Simulation summary

Calculations on the formation of 2 H* from surface-bound H₂ on the (111) facet of Rh with CH₂CHCH₂ already adsorbed at an areal density of 3.0 nm⁻² (A = 1.01 nm²) with harmonic transition-state theory on RPBE//rev-vdW-DF2 (remark: an adsorbed state may be short-lived; it may split as it lands) yield a log10 of the forward rate coefficient in s⁻¹ at 200 °C of 11.7, a log10 of the forward rate coefficient in s⁻¹ at 300 °C of 11.9 and a log10 of the forward rate coefficient in s⁻¹ at 400 °C of 12.0.
Calculations on *MoF₃ → *MoF₂ + *F over Mo(111) with harmonic transition-state theory on r2SCAN+rVV10//rev-vdW-DF2 (remark: the same calculation in rev-vdW-DF2 missed its lab check on barriers) yield a log10 of the forward rate coefficient in s⁻¹ at 200 °C of 10.3, a log10 of the forward rate coefficient in s⁻¹ at 300 °C of 10.8, a log10 of the forward rate coefficient in s⁻¹ at 400 °C of 11.1 and a log10(k_rev/s⁻¹) at 300 °C, per site at unit coverages of 11.0.
Calculations on the reaction AlH₃Br* + ScBr₂* → AlH₂Br* + ScHBr₂* on the Al/Sc-terminated Al₃Sc(111) surface with harmonic transition-state theory on r2SCAN+rVV10//rev-vdW-DF2 (remark: the same calculation in rev-vdW-DF2 missed its lab check on barriers; a lower minimum lies just before the saddle; further bonds break past the saddle) yield a log10 of the forward rate coefficient in s⁻¹ per surface site at 200 °C, for unit coverages of the reactants of 13.0, a log10 of the forward rate coefficient in s⁻¹ per surface site at 300 °C, for unit coverages of the reactants of 13.1 and a log10 of the forward rate coefficient in s⁻¹ per surface site at 400 °C, for unit coverages of the reactants of 13.1.
With harmonic transition-state theory on RPBE//rev-vdW-DF2, we obtain for the reaction Zn(C2H5)* → Zn* + C2H5* on Ru(0001) a log10 of the forward rate coefficient in s⁻¹ at 200 °C of 4.4, a log10 of the forward rate coefficient in s⁻¹ at 300 °C of 5.7, a log10 of the forward rate coefficient in s⁻¹ at 400 °C of 6.6 and a log10(k_rev/s⁻¹) at 300 °C, per site at unit coverages of 8.0.
With harmonic transition-state theory on r2SCAN+rVV10//rev-vdW-DF2, we obtain for CH₃CHNCH₃* → CH₃CNCH₃* + H* on the Sc/Si-terminated ScSi(010) surface (lattice constants c < a < b) (remark: the same calculation in rev-vdW-DF2 missed its lab check on barriers; the program warned about an electronic state) a log10 of the forward rate coefficient in s⁻¹ at 200 °C of 7.0, a log10 of the forward rate coefficient in s⁻¹ at 300 °C of 8.1, a log10 of the forward rate coefficient in s⁻¹ at 400 °C of 8.9, a log10(k_rev/s⁻¹) at 300 °C, per site at unit coverages of 6.4 and a log10 of the reaction probability per incident gas molecule at 300 °C of 0.0.
With harmonic transition-state theory on RPBE//rev-vdW-DF2, we obtain for the reaction AlFI2* → AlFI* + I* on Al-terminated Al3Ti(110) a log10 of the forward rate coefficient in s⁻¹ at 200 °C of 10.7, a log10 of the forward rate coefficient in s⁻¹ at 300 °C of 11.0, a log10 of the forward rate coefficient in s⁻¹ at 400 °C of 11.2, a log10(k_rev/s⁻¹) at 300 °C, per site at unit coverages of 11.4 and a log10 of the reaction probability per incident gas molecule at 300 °C of 0.0.
With harmonic transition-state theory on r2SCAN+rVV10//rev-vdW-DF2, we obtain for *CH₂C + *O → *CHC + *OH on Ir(211) (remark: the same calculation in rev-vdW-DF2 missed its lab check on barriers; a lower path, on which other bonds change too, may exist) a log10 of the forward rate coefficient in s⁻¹ per surface site at 200 °C, for unit coverages of the reactants of -4.0, a log10 of the forward rate coefficient in s⁻¹ per surface site at 300 °C, for unit coverages of the reactants of -1.1, a log10 of the forward rate coefficient in s⁻¹ per surface site at 400 °C, for unit coverages of the reactants of 1.0 and a log10(k_rev/s⁻¹) at 300 °C, per site at unit coverages of -5.2.
With harmonic transition-state theory on r2SCAN+rVV10//rev-vdW-DF2, we obtain for SiClOCH(CH₂N(CH₃)₂)(CH₃)* → SiOCH(CH₂N(CH₃)₂)(CH₃)* + Cl* on the Ni/Si-terminated NiSi(111) surface (remark: the same calculation in rev-vdW-DF2 missed its lab check on barriers) a log10 of the forward rate coefficient in s⁻¹ at 200 °C of 8.3, a log10 of the forward rate coefficient in s⁻¹ at 300 °C of 9.1, a log10 of the forward rate coefficient in s⁻¹ at 400 °C of 9.6 and a log10(k_rev/s⁻¹) at 300 °C, per site at unit coverages of 1.0.
Calculations on the reaction SiBrCl2* → SiCl2* + Br* on Si-terminated TaSi2(10-12) with harmonic transition-state theory on rev-vdW-DF2 (remark: this method missed its lab check on barriers) yield a log10 of the forward rate coefficient in s⁻¹ at 200 °C of 11.0, a log10 of the forward rate coefficient in s⁻¹ at 300 °C of 11.3, a log10 of the forward rate coefficient in s⁻¹ at 400 °C of 11.5 and a log10(k_rev/s⁻¹) at 300 °C, per site at unit coverages of 8.6.
Calculations on CH₂CN(CH₂)CH₂* → CH₂CNCH₂* + CH₂* on Si-terminated NiSi₂(111) with harmonic transition-state theory on rev-vdW-DF2 (remark: this method missed its lab check on barriers) yield a log10 of the forward rate coefficient in s⁻¹ at 200 °C of -3.4, a log10 of the forward rate coefficient in s⁻¹ at 300 °C of -0.5, a log10 of the forward rate coefficient in s⁻¹ at 400 °C of 1.5 and a log10(k_rev/s⁻¹) at 300 °C, per site at unit coverages of 3.9.
With harmonic transition-state theory on RPBE//rev-vdW-DF2, we obtain for the splitting of surface-bound Rh(CH₃C(CH₂)CH₃)(CO)₂ into Rh(CO)₂ and CH₃C(CH₂)CH₃ adsorbates on the aluminum/rhodium-terminated (110) face of RhAl a log10 of the forward rate coefficient in s⁻¹ at 200 °C of 11.1, a log10 of the forward rate coefficient in s⁻¹ at 300 °C of 11.7, a log10 of the forward rate coefficient in s⁻¹ at 400 °C of 12.1 and a log10(k_rev/s⁻¹) at 300 °C, per site at unit coverages of 12.8.
Calculations on *AlH₂F → *AlH₂ + *F over W(110) with harmonic transition-state theory on optB88-vdW//rev-vdW-DF2 (remark: the same calculation in rev-vdW-DF2 missed its lab check on barriers) yield a log10 of the forward rate coefficient in s⁻¹ at 200 °C of 0.5, a log10 of the forward rate coefficient in s⁻¹ at 300 °C of 2.6, a log10 of the forward rate coefficient in s⁻¹ at 400 °C of 4.1, a log10(k_rev/s⁻¹) at 300 °C, per site at unit coverages of 10.8 and a log10 of the reaction probability per incident gas molecule at 300 °C of 0.0.
Calculations on the reaction Al(C2H5)3* → Al(C2H5)2* + C2H5* on Al/Ni-terminated NiAl(110) precovered with 4.3 CO per nm² (0.94 nm² cell) with harmonic transition-state theory on r2SCAN+rVV10//rev-vdW-DF2 (remark: the same calculation in rev-vdW-DF2 missed its lab check on clean surfaces' barriers; it may split as it lands; may be too fast, as any rise to the separated fragments isn't counted) yield a log10 of the forward rate coefficient in s⁻¹ at 200 °C of 12.1, a log10 of the forward rate coefficient in s⁻¹ at 300 °C of 12.3 and a log10 of the forward rate coefficient in s⁻¹ at 400 °C of 12.6.
With harmonic transition-state theory on RPBE//rev-vdW-DF2, we obtain for SiCl₂N(C(CH₃)(NCH(CH₃)₂))(CH(CH₃)₂)* → iPr-amd* + SiCl₂* on the Ni-terminated δ-Ni₂Si(100) surface (axes b < a < c) (iPr-amd: N,N'-diisopropylacetamidinate) a log10 of the forward rate coefficient in s⁻¹ at 200 °C of 6.5, a log10 of the forward rate coefficient in s⁻¹ at 300 °C of 7.5, a log10 of the forward rate coefficient in s⁻¹ at 400 °C of 8.2 and a log10(k_rev/s⁻¹) at 300 °C, per site at unit coverages of 5.1.
With harmonic transition-state theory on r2SCAN+rVV10//rev-vdW-DF2, we obtain for the reaction Al(CH3CH(CH2)CH3)2* + Ti(N(CH3)2)2Cl2* → Al(CH3CH(CH2)CH3)2Cl* + Ti(N(CH3)2)2Cl* on Al-terminated γ-TiAl(110) (remark: the same calculation in rev-vdW-DF2 missed its lab check on barriers; the slab's lower magnetic state isn't used) a log10 of the forward rate coefficient in s⁻¹ per surface site at 200 °C, for unit coverages of the reactants of 6.8, a log10 of the forward rate coefficient in s⁻¹ per surface site at 300 °C, for unit coverages of the reactants of 7.9, a log10 of the forward rate coefficient in s⁻¹ per surface site at 400 °C, for unit coverages of the reactants of 8.7 and a log10(k_rev/s⁻¹) at 300 °C, per site at unit coverages of 7.3.
Calculations on the elementary step AlH₂I* → AlHI* + H* at the Al/Co-terminated (110) surface of CoAl with harmonic transition-state theory on rev-vdW-DF2 (remark: this method missed its lab check on barriers) yield a log10 of the forward rate coefficient in s⁻¹ at 200 °C of 13.0, a log10 of the forward rate coefficient in s⁻¹ at 300 °C of 13.0, a log10 of the forward rate coefficient in s⁻¹ at 400 °C of 13.0, a log10(k_rev/s⁻¹) at 300 °C, per site at unit coverages of 11.6 and a log10 of the reaction probability per incident gas molecule at 300 °C of 0.0.